Formula  System  Method  Remark  Result
O at a subsurface interstitial site of the Al/Ir-terminated IrAl(110) surface  O areal density 2.0 nm⁻², energetically preferred site between 2.15 and 4.3 Å deep  BEEF-vdW on rescaled rev-vdW-DF2 geometries  the same calculation in rev-vdW-DF2 missed its lab check on pure metals; a whole plane shifted sideways, so it may depend on the slab's size  ΔE_abs of O vs. gas-phase H2O − H2 (negative = exothermic) 3.43 eV; ΔE relative to on-surface O 3.75 eV
subsurface interstitial O under the Al-terminated γ-TiAl(110) surface  indices of the four-atom cell, 1.5 O atoms/nm², most stable site 2.15 to 5 Å deep  r²SCAN+rVV10 on rescaled rev-vdW-DF2 geometries  the same calculation in rev-vdW-DF2 missed its lab check on pure metals; the slab may have a lower magnetic state  ΔE_abs of O vs. gas-phase H2O − H2 (negative = exothermic) -1.19 eV; ΔE relative to on-surface O 0.87 eV
B at a subsurface interstitial site of the Al/Ni-terminated NiAl(110) surface  B in its lowest-energy position at depths up to 2.15 Å, 1.4 atoms nm⁻²  r²SCAN+rVV10 on rescaled rev-vdW-DF2 geometries  the same calculation in rev-vdW-DF2 missed its lab check on pure metals  solution energy of boron with respect to gaseous BH3 less 3/2 H2 (exothermic negative) 0.53 eV; ΔE relative to on-surface B 0.84 eV
interstitial Cl in the subsurface of Si-terminated NiSi2(111)  Cl in its lowest-energy position at depths up to 2.58 Å, 2.0 atoms nm⁻²  r²SCAN+rVV10 on rescaled rev-vdW-DF2 geometries  the same calculation in rev-vdW-DF2 missed its lab check on pure metals; a host atom moved far off its site; metastable, as a structure with a displaced host atom lies over 1 eV lower  Cl absorption energy relative to gas-phase HCl − ½ H2 (negative = exothermic) 5.25 eV; ΔE relative to on-surface Cl 6.65 eV
O at a subsurface interstitial site of the Ni/Si-terminated NiSi(111) surface  axes b < a < c, 1.3 O atoms/nm², most stable site 2.15 to 4.3 Å deep  BEEF-vdW on rescaled rev-vdW-DF2 geometries  the same calculation in rev-vdW-DF2 missed its lab check on pure metals  ΔE_abs of O vs. gas-phase H2O − H2 (negative = exothermic) 2.01 eV; ΔE relative to on-surface O 3.27 eV
subsurface interstitial N under the Ru(0001) surface  1.7 N atoms/nm², most stable site up to 2.15 Å deep  RPBE on rescaled rev-vdW-DF2 geometries  the same calculation in rev-vdW-DF2 missed its lab check on pure metals  solution energy of nitrogen with respect to gaseous NH3 less 3/2 H2 (exothermic negative) 2.32 eV; ΔE relative to on-surface N 2.31 eV
subsurface interstitial O under the Ru/Si-terminated CsCl-type RuSi(110) surface  O areal density 1.4 nm⁻², energetically preferred site between 2.15 and 4.3 Å deep  RPBE on rescaled rev-vdW-DF2 geometries  the same calculation in rev-vdW-DF2 missed its lab check on pure metals  ΔE_abs of O vs. gas-phase H2O − H2 (negative = exothermic) 3.89 eV; ΔE relative to on-surface O 3.69 eV
atomic sulfur incorporated interstitially just below the (111)-oriented Al surface  S areal density 2.0 nm⁻², energetically preferred site between 2.15 and 4.3 Å deep  rev-vdW-DF2  this method missed its lab check on pure metals; a host atom moved far off its site  ΔE_abs of S vs. gas-phase H2S − H2 (negative = exothermic) 0.87 eV; ΔE relative to on-surface S 2.74 eV
subsurface interstitial O under the Rh(111) surface  1.8 O atoms/nm², most stable site up to 2.15 Å deep  RPBE on rescaled rev-vdW-DF2 geometries  the same calculation in rev-vdW-DF2 missed its lab check on pure metals  ΔE_abs of O vs. gas-phase H2O − H2 (negative = exothermic) 3.46 eV; ΔE relative to on-surface O 2.92 eV
subsurface interstitial H under the Co/Si-terminated CoSi2(110) surface  1.2 H atoms/nm², most stable site 2.15 to 4.3 Å deep  BEEF-vdW on rescaled rev-vdW-DF2 geometries  the same calculation in rev-vdW-DF2 missed its lab check on pure metals  dissociative absorption energy of gaseous H2 per H atom (negative for exothermic uptake) 0.95 eV; ΔE relative to on-surface H 1.05 eV
interstitial H in the subsurface of Si-terminated Mo3Si(110)  H areal density 1.5 nm⁻², energetically preferred site between 2.15 and 4.3 Å deep  rev-vdW-DF2  this method missed its lab check on pure metals  dissociative absorption energy of gaseous H2 per H atom (negative for exothermic uptake) 0.92 eV; ΔE relative to on-surface H 1.02 eV
subsurface interstitial H under the Mo(110) surface  1.8 H atoms/nm², most stable site up to 2.15 Å deep  BEEF-vdW on rescaled rev-vdW-DF2 geometries  the same calculation in rev-vdW-DF2 missed its lab check on pure metals  dissociative absorption energy of gaseous H2 per H atom (negative for exothermic uptake) 0.89 eV; ΔE relative to on-surface H 1.46 eV
subsurface interstitial H under the Si-terminated IrSi(011) surface  axes b < a < c, 1.3 H atoms/nm², most stable site 2.15 to 4.3 Å deep  r²SCAN+rVV10 on rescaled rev-vdW-DF2 geometries  the same calculation in rev-vdW-DF2 missed its lab check on pure metals  dissociative absorption energy of gaseous H2 per H atom (negative for exothermic uptake) 0.63 eV; ΔE relative to on-surface H 1.16 eV
atomic silicon incorporated interstitially just below the (110)-oriented Ta surface  Si areal density 1.6 nm⁻², energetically preferred site between 2.15 and 4.3 Å deep  RPBE on rescaled rev-vdW-DF2 geometries  the same calculation in rev-vdW-DF2 missed its lab check on pure metals; metastable, as a structure with a displaced host atom lies over 1 eV lower  absorption energy (Si taken from solid Si, negative if exothermic) 2.26 eV; ΔE relative to on-surface Si 2.94 eV
subsurface interstitial H under the Si-terminated tetragonal WSi2(112) surface  1.2 H atoms/nm², most stable site 2.15 to 4.3 Å deep  RPBE on rescaled rev-vdW-DF2 geometries  the same calculation in rev-vdW-DF2 missed its lab check on pure metals  dissociative absorption energy of gaseous H2 per H atom (negative for exothermic uptake) 1.13 eV; ΔE relative to on-surface H 1.69 eV
subsurface interstitial H under the Si-terminated MnP-type RhSi(011) surface  axes b < a < c, 1.3 H atoms/nm², most stable site 2.15 to 4.3 Å deep  RPBE on rescaled rev-vdW-DF2 geometries  the same calculation in rev-vdW-DF2 missed its lab check on pure metals  dissociative absorption energy of gaseous H2 per H atom (negative for exothermic uptake) 0.75 eV; ΔE relative to on-surface H 0.86 eV